Computed values

Calculations on Ba2CeBiO6 (R-3, #148) (treated as non-magnetic) with r²SCAN+U yield a volume of 16.9 Å³/atom.
With GGA-PBE, we obtain for CaNi2Ge2 (I4/mmm, #139) a volume of 16.8 Å³/atom.